Calculated properties

- GdMnBr (P-3m1): r²SCAN+rVV10 NN Mn–Mn separation 2.30 angstrom, nearest-neighbour bond length d(Gd–Br) 2.95 angstrom
- Sc3Zr13 (Amm2): DFT (r2SCAN) nearest-neighbour bond length d(Sc–Zr) 3.15 angstrom, NN Zr–Zr separation 3.16 angstrom
- PbCuOsO5 (C2/c): DFT (r2SCAN) nearest-neighbour bond length d(Os–O) 1.83 angstrom, nearest-neighbour bond length d(Cu–O) 1.92 angstrom, nearest-neighbour bond length d(Pb–O) 2.42 angstrom
- ScMg2Pt3 (P4/mmm): DFT (r2SCAN) nearest-neighbour bond length d(Mg–Pt) 2.74 angstrom, nearest-neighbour bond length d(Sc–Pt) 2.79 angstrom
- TlCdInBr4 (P21/m): r²SCAN+rVV10 nearest-neighbour bond length d(Cd–Br) 2.58 angstrom, nearest-neighbour bond length d(In–Br) 3.19 angstrom, nearest-neighbour bond length d(Tl–Br) 3.31 angstrom
- CaYPd5Si2 (P4/mmm): DFT (r2SCAN) NN Si–Si separation 2.38 angstrom, nearest-neighbour bond length d(Pd–Si) 2.39 angstrom, nearest-neighbour bond length d(Ca–Pd) 2.94 angstrom, NN Pd–Pd separation 2.94 angstrom, nearest-neighbour bond length d(Y–Pd) 3.14 angstrom
- Fr3BeCl5 (I4/mcm): r²SCAN+rVV10 nearest-neighbour bond length d(Be–Cl) 2.04 angstrom, nearest-neighbour bond length d(Fr–Cl) 3.44 angstrom
- CrMn6Al5 (Cmmm): DFT (r2SCAN) nearest-neighbour bond length d(Mn–Al) 2.64 angstrom, nearest-neighbour bond length d(Cr–Mn) 2.65 angstrom
- Ba2AmMoO6 (C2/m): r²SCAN+U nearest-neighbour bond length d(Mo–O) 1.93 angstrom, nearest-neighbour bond length d(Am–O) 2.23 angstrom, nearest-neighbour bond length d(Ba–O) 2.80 angstrom
- CaMgSn (P21/m): DFT (r2SCAN) nearest-neighbour bond length d(Mg–Sn) 2.91 angstrom, nearest-neighbour bond length d(Ca–Sn) 3.26 angstrom
- NiPd2Cu2 (C2/m): DFT (r2SCAN) NN Cu–Cu separation 2.56 angstrom, nearest-neighbour bond length d(Ni–Pd) 2.57 angstrom
- CoNiPd2 (P4/mmm): DFT (r2SCAN) nearest-neighbour bond length d(Ni–Pd) 2.62 angstrom, nearest-neighbour bond length d(Co–Pd) 2.63 angstrom
- CsCdSbS3 (P21/m): r²SCAN+rVV10 nearest-neighbour bond length d(Sb–S) 2.44 angstrom, nearest-neighbour bond length d(Cd–S) 2.53 angstrom, nearest-neighbour bond length d(Cs–S) 3.51 angstrom
- LuWO4Cl (C2/m): DFT (r2SCAN) nearest-neighbour bond length d(W–O) 1.75 angstrom, nearest-neighbour bond length d(Lu–O) 2.23 angstrom, nearest-neighbour bond length d(Lu–Cl) 2.66 angstrom
- GaCr3S5 (P1): DFT (r2SCAN) nearest-neighbour bond length d(Cr–S) 2.33 angstrom, nearest-neighbour bond length d(Ga–S) 2.57 angstrom
- LiSrMnCl6 (C2): r²SCAN+U+rVV10 nearest-neighbour bond length d(Mn–Cl) 2.32 angstrom, nearest-neighbour bond length d(Li–Cl) 2.40 angstrom, nearest-neighbour bond length d(Sr–Cl) 2.83 angstrom